DFT results

Task: estimate the HSE06 ΔSCF on r2SCAN geometries result for a Ga atom (neighbours O at 1.80, 1.83 and 1.84 Å; H at 1.66 Å; nearest metal Zn at 2.91 Å; 1.66 Å from the defect) at an O vacancy holding one H (charge +1; as H on metal; the missing O was bonded to 1 In, 1 Ga and 1 Zn; nearest metals Ga at 2.0 Å, Zn at 2.0 Å, In at 2.5 Å, Zn at 3.2 Å and In at 3.4 Å) in amorphous InGaZnO4 (remark: not checked against measurements; a learned potential made the glass; without the cell's charged background, about 0.2 eV higher per unit of positive charge).
Answer: core-electron binding energy shift ΔCEBE of Ga 2p from the Ga mean in the defect-free film -0.11 eV